Crystal	Symmetry	Method	Result
C$_7$H$_7$BrO	P2$_1$, monoclinic	r2SCAN+rVV10	4p orbital population per Br atom (occupied states) 5.0; occupied Br 4p band center relative to the valence band maximum -2.30 eV
Al$_2$CoY	Cmcm, orthorhombic	DFT (r2SCAN)	4d orbital population per Y atom (occupied states) 2.1; barycentre of the filled part of the Y 4d band referenced to the Fermi energy -2.16 eV; 3d orbital population per Co atom (occupied states) 8.1; barycentre of the filled part of the Co 3d band referenced to the Fermi energy -1.41 eV; 3p orbital population per Al atom (occupied states) 2.3; barycentre of the filled part of the Al 3p band referenced to the Fermi energy -2.79 eV